Calculated properties

Crystal & Case & Theory & Remark & Result \\
\hline
(0001) surface of β-Si$_3$N$_4$ bearing 6.0 NH$_2$ and 6.0 NH per nm², with 4.0 NH$_2$ per nm² replaced by F & one impact of a neutral 50 eV Ar atom, perpendicular impact, aimed 1.43 Å laterally from a F atom lying 0.2 Å beneath the top and 1.64 Å from a H atom 0.8 Å beneath the top, 0 K slab & r2SCAN molecular dynamics & one trajectory, not a mean & max. Ar depth relative to the highest host atom (positive below, negative above) 2.83 angstrom; minimum over time of the distance from the projectile to the nearest F atom 1.72 angstrom; minimum over time of the distance from the projectile to the nearest H atom 1.77 angstrom; minimum over time of the distance from the projectile to the nearest N atom 1.57 angstrom; minimum over time of the distance from the projectile to the nearest Si atom 1.59 angstrom; maximum E$_{recoil}$ over all Si atoms of the slab 6.83 eV \\
bare TiN(100) slab & one impact of a neutral 50 eV Ar atom, at normal incidence, lateral offsets 1.08 Å from N at the top and 1.12 Å from Ti 0.2 Å down from the top, surface at 0 K & r2SCAN molecular dynamics & one trajectory, not a mean & max. Ar depth relative to the highest host atom (positive below, negative above) 0.62 angstrom; minimum over time of the distance from the projectile to the nearest N atom 1.59 angstrom; minimum over time of the distance from the projectile to the nearest Ti atom 1.51 angstrom; maximum E$_{recoil}$ over all Ti atoms of the slab 13.63 eV; maximum E$_{recoil}$ over all N atoms of the slab 5.63 eV \\
Si(111), with one H on each top Si atom & one impact of a neutral 25 eV Ar atom, incident along the normal, on a line that passes 1.72 Å from H 1.5 Å above the top and 1.72 Å from Si at the top, slab at 0 K & r2SCAN molecular dynamics & one trajectory, not a mean & max. Ar depth relative to the highest host atom (positive below, negative above) 4.41 angstrom; minimum over time of the distance from the projectile to the nearest H atom 2.10 angstrom; minimum over time of the distance from the projectile to the nearest Si atom 1.75 angstrom; maximum E$_{recoil}$ over all Si atoms of the slab 4.05 eV; maximum E$_{recoil}$ over all H atoms of the slab 0.83 eV \\